{"compound": "P substituting for W at the (112)[1-10] symmetric tilt grain boundary in C11b WSi2", "system": "substituting on the most compressed W site, one solute atom per 0.82 nm²", "method": "r²SCAN", "remark": "not checked against measurements; the solute relaxes over 1 Å off that site", "solute binding energy relative to a substitutional site in bulk WSi2, negative if bound [eV]": -1.96}